Simulation summary

- Hf2ZrTiO8 (space group I-4), neutral O vacancy (4-fold site), 24-atom cell: PBEsol maximum change in position of a host atom 0.192 Å
- In2BAs3 (space group P3m1), neutral As vacancy (next to 1 B), under +3% of biaxial strain in the (0001) plane (on the ordered crystal's own axes), 24-atom cell: PBE maximum change in position of a host atom 0.522 Å
- BAlSb2 (space group #160), neutral copper interstitial defect, 28 atoms per supercell: PBE maximum change in position of a host atom 0.105 Å
- Ga6As5Sb (space group R3), neutral As interstitial, 24-atom cell: PBEsol maximum change in position of a host atom 1.543 Å
- CuAl2 (space group #164), neutral copper interstitial, +2% equibiaxial strain in (0001) ∥ cubic {111}, supercell size: 27 atoms: PBEsol maximum change in position of a host atom 0.533 Å
- Mo4S4SeTe3 (space group P3m1), neutral Li interstitial, 36-atom cell: PBE+D3(BJ) maximum change in position of a host atom 0.125 Å
- θ-TaN, neutral hydrogen interstitial defect, 36 atoms per supercell: PBE maximum change in position of a host atom 0.065 Å
- ZnCdSiO4 (space group #24), neutral vacancy on the oxygen sublattice (site 1 of 2), 28 atoms per supercell: PBEsol maximum change in position of a host atom 0.603 Å
- HfZrO4 (space group P-4m2), neutral Zr interstitial, under -1% of biaxial strain in the (001) plane, 24-atom cell: PBEsol maximum change in position of a host atom 0.196 Å
- SnSrS3 (space group #62), neutral antisite tin on the sulfur sublattice (next to 1 Sn), 40 atoms per supercell: r2SCAN maximum change in position of a host atom 0.409 Å
- CuPt-ordered GaP0.5As0.5, neutral gallium interstitial, 28 atoms per supercell: PBE maximum change in position of a host atom 0.201 Å
- PdTa2S6 (space group #12), neutral hydrogen interstitial defect, 27 atoms per supercell: rev-vdW-DF2 maximum change in position of a host atom 0.106 Å